DFT results

* tetragonal PbZnZr2O6 (P4/mmm): DFT (PBEsol) (remark: doubtful: the gap is so narrow that the bands may be inverted) CBM effective mass 0.39 mₑ
* tetragonal ordered Sn0.5Ge0.5O2 (I4_1md): revPBE+D3 CBM effective mass 0.15 mₑ
* tetragonal LuYAl2O6 (P4/mmm): WC CBM effective mass 0.45 mₑ
* cubic Mg4SnSiO8 (F-43m): SCAN CBM effective mass 0.36 mₑ
* trigonal InY3Al2N6 (P3m1): rSCAN CBM effective mass 0.21 mₑ
* tetragonal SrTiO3 (P4mm), +1.6% (001) biaxial strain, out-of-plane dimension fixed: DFT (r2SCAN) CBM effective mass 0.64 mₑ [observed: SrTiO3 (phase not stated): electron mass = 5.1 m_e (7.5e+19 carriers per cm³, 4.2 K, density-of-states, all ellipsoids, n-type hydrogen-reduced, magnetic susceptibility)]
* orthorhombic HfGeO4 (Cmmm): DFT (PBE) CBM effective mass 0.33 mₑ
* SnF2Br2 (Cmmm), +2.4% biaxial strain in the (010) plane: rVV10 CBM effective mass 0.33 mₑ